{"compound": "β-silicon nitride", "system": "substitutional Au on the Si site", "method": "r2SCAN with HSE06 band edges", "highest stable charge [e]": 1, "lowest stable charge [e]": -3}
{"compound": "isolated neutral Os–Bi diatomic system", "system": "CM-frame energies, classical scattering off the repulsive wall of the lowest electronic state found", "method": "scalar-relativistic ωB97M-V", "remark": "not checked against measurements", "momentum-transfer cross section (at 100 eV) [Å²]": 6.12, "momentum-transfer cross section (at 300 eV) [Å²]": 4.05, "momentum-transfer cross section (at 1000 eV) [Å²]": 2.38, "momentum-transfer cross section (at 3000 eV) [Å²]": 1.38}
{"compound": "a shorted capacitor of polar (Pca21) HfO2 (111) between N-ended VN(111) electrodes", "system": "6 cation planes thick, rock-salt VN strained to fit the film, abrupt single-domain model, polarization counted from cubic fluorite", "method": "r2SCAN+rVV10", "remark": "not checked against measurements; the electrode is strained by up to 7.3%; an electrode reconstructed", "out-of-plane polarization in the film's middle as a share of the bulk's [%]": 107}
{"compound": "fluorine incorporated in place of oxygen in an amorphous oxide of In, Ga and Zn in the atomic ratio 4:1:1", "system": "O site, originally CN = 4 with r(O–In) = 2.05, 2.18, 2.26, 2.46 Å", "method": "r2SCAN", "remark": "a learned potential made the glass; not checked against measurements; one site in one model", "reaction energy of filling the O vacancy (negative if favourable) (from ½F2, charge 0 when empty and +1 when filled, Fermi level at the conduction band minimum) [eV]": -5.38, "reaction energy of filling the O vacancy (negative if favourable) (from ½F2, charge +2 when empty and +1 when filled, Fermi level at the conduction band minimum) [eV]": -3.87}
{"compound": "low-density a-InGaZnO4 model with ρ = 5.53 g·cm⁻³", "system": "Ga atom (bonded to 4 O; to 5 O without the defect; 3.14 Å from the defect) at an O vacancy holding one H (charge -1; as H on metal; the missing O was bonded to 1 In and 2 Zn; nearest metals Zn at 1.2 Å, In at 1.9 Å, Zn at 2.1 Å, Ga at 3.1 Å and Zn at 3.7 Å)", "method": "r2SCAN", "remark": "such values missed their lab check; a learned potential made the glass; metals trap two of the electrons, and in HSE06 such forms are almost never as stable as charge +1; includes a lasting rearrangement of the glass", "quadrupole coupling C_Q of ⁷¹Ga [MHz]": -10.0, "field-gradient asymmetry η": 0.67}
{"compound": "the aqueous cleavage of the Si-O bond of Si(OH)3-OPO(OH)2 (a cluster model of phosphosilicate glass) by HF with H3O⁺", "system": "3 further explicit waters, etchant at 1 mol/L, its parts already together, associative path", "method": "ωB97M-V/C-PCM//B3LYP-D4", "remark": "this method missed its lab check; the change with temperature is unreliable", "log10 of the Eyring rate per bond in s⁻¹ (80 °C, 1 mol/L of preassociated etchant)": 5.2}
{"compound": "Al3Ru2", "space_group": "No. 139", "system": "O in an interstitial position", "method": "r2SCAN", "remark": "not checked against measurements", "formation energy relative to that of O's most stable site (extreme Ru-rich limit, where a native defect costs no energy) [eV]": 0.00, "formation energy relative to that of O's most stable site (extreme Al-rich limit, where a native defect costs no energy) [eV]": 1.59, "formation energy relative to that of O's most stable site (chemical potentials midway between their two extremes) [eV]": 0.52}
{"compound": "pristine copper (111) surface", "system": "recoil ejection of Cu from the surface, kick along the outward normal to the Cu atom, which has 9 Cu-Cu bonds to the surface and is outermost, 0.66 nm² cell at 0 K", "method": "r2SCAN molecular dynamics", "remark": "this method missed its lab check on differences between elements' cohesive energies; may be off, as the trajectory didn't conserve energy well", "threshold recoil energy [eV]": 5.03, "ratio of the threshold recoil energy to the frozen-atom removal energy": 1.07}
{"compound": "4H-silicon carbide", "space_group": "No. 186", "system": "substitutional Ti on the Si site paired with a Si vacancy defect, 4H polytype, charge -3, spin 1/2, on the hexagonal site of Si and the quasi-cubic site of Si, about C1 symmetry, nucleus: C with 3 Si at 1.80 to 1.82 Å, 3.37 Å from the atom with the most spin", "method": "r2SCAN on HSE06 geometries", "remark": "rough, as it's sensitive to the k-mesh; in a test radical the isotropic part was over 25% off the all-electron value", "isotropic ¹³C hyperfine coupling a [MHz]": 20.0, "axial ¹³C hyperfine coupling b (A∥ = a + 2b) [MHz]": 7.00}
{"compound": "bare Mo(110)", "system": "S atom (bonded to 2 H, and to 2 Mo of the surface) of intact adsorbed H2S, coverage 0.89 per nm²", "method": "r2SCAN ΔSCF on r2SCAN+rVV10 geometries", "remark": "at best metastable, as a reacted form is lower", "core-level S 2p3/2 binding energy (from the Fermi level, calibrated to one measured line) [eV]": 164.24}
{"compound": "a shorted capacitor of polar (Pca21) Hf0.5Zr0.5O2 (111) between Ru(0001) electrodes", "system": "6 cation planes thick, ordered alloy, hcp Ru strained to fit the film, abrupt single-domain model, polarization counted from cubic fluorite, with Al in place of all the outermost cations and 1/2 O removed for each outermost cation at its top interface, polarized toward the top interface", "method": "TASK on r2SCAN+rVV10 geometries", "remark": "not checked against measurements", "shift of the top interface's electron barrier from the stoichiometric interface's [eV]": -0.24}
{"compound": "gaseous Ta(NEtMe)⁺", "system": "quartet, rearranged, cation of: (ethylmethylamido)tantalum", "method": "B2GP-PLYP-D3(BJ)//ωB97X-D3(BJ)", "remark": "the doublet is spin-contaminated, so the true gap may differ much; a ground state's spin is unsure", "electronic energy of the doublet relative to the quartet [eV]": 0.13}
{"compound": "isolated neutral Co–Ge diatomic system", "system": "lowest-lying state found, measured from the free-atom dissociation limit", "method": "scalar-relativistic CCSD(T)", "remark": "not checked against measurements", "interaction energy (1.4 Å apart) [eV]": 12.25, "interaction energy (1.5 Å apart) [eV]": 6.644, "interaction energy (1.6 Å apart) [eV]": 2.910}
{"compound": "the gas-phase dissociative electron attachment e⁻ + GeFI2 → GeI2 + F⁻", "method": "CCSD(T)//ωB97X-D3(BJ)", "remark": "not checked against measurements", "thermochemical threshold energy at 0 K [eV]": 0.10}
{"compound": "oxidation of the Si–H bond in the silicon cluster model Si(SiH3)3–H by peracetic acid in water", "system": "oxidation in a single elementary step, 1 molar etchant, 3 more waters included explicitly", "method": "DLPNO-CCSD(T)/CBS//B3LYP-D4 plus ωB97M-V/SMD solvation", "remark": "this method missed its lab check", "Gibbs energy of the reactant complex relative to the separated reactants (25 °C) [kJ/mol]": 26.2, "Gibbs energy of the transition state relative to the separated reactants (Si-O forms, H-O forms, Si-H breaks, O-O breaks and 2 H transfers, 25 °C) [kJ/mol]": 123.4, "Gibbs energy of the product complex relative to the separated reactants (25 °C) [kJ/mol]": -386.1}
{"compound": "C2 adsorbed on an aluminum-terminated γ-TiAl(110) slab", "method": "rev-vdW-DF2", "shortest bond from adsorbate C to surface Al [Å]": 1.90, "shortest bond from adsorbate C to surface Ti [Å]": 2.34, "C-C bond length within the adsorbate [Å]": 1.28}